First-principles data

W₃CoGe₂Si₆ [C2/m] was studied in SevenNet-l3i5 (machine-learned potential), where its polycrystalline shear modulus in the Voigt-Reuss-Hill approximation equals 82.38 GPa, its modulus of elasticity (Hill average) equals 219.7 GPa, its ν_VRH equals 0.334, its v_L (polycrystal) equals 5.958 km/s, its polycrystalline transverse sound velocity equals 2.977 km/s and its elastic Debye temperature θ_D equals 414.9 K.
ZrW2TiSi4 [Pmm2] was studied in SevenNet-0 (machine-learned potential), where its polycrystalline shear modulus in the Voigt-Reuss-Hill approximation equals 46.45 GPa, its modulus of elasticity (Hill average) equals 128.2 GPa, its ν_VRH equals 0.380, its v_L (polycrystal) equals 5.427 km/s, its polycrystalline transverse sound velocity equals 2.387 km/s and its elastic Debye temperature θ_D equals 320.0 K.